DFT results

Formula  Symmetry  Theory  Remark  Result  observed
Fe3O4  Pmma  r²SCAN+U  the magnetic order is undecided  largest atom-resolved magnetic moment 3.91 μB; saturation magnetization 0.60 T; energy gain of the FM state over the most stable alternative spin configuration -158 meV per magnetic atom  Fe3O4 (Fd-3m): ordered moment = 3.7 μB (powder, for Fe, 298 K, B (octahedral) site, room temperature uncertain); Fe3O4 (inverse spinel, Fd-3m): saturation magnetisation = 0.603 T (saturation)
Cu<sub>3</sub>FeGaO<sub>9</sub>Rh<sub>3</sub>  P3m1  r²SCAN+U  the magnetic order is undecided  largest atom-resolved magnetic moment 3.61 μB; saturation magnetization 0.00 T  -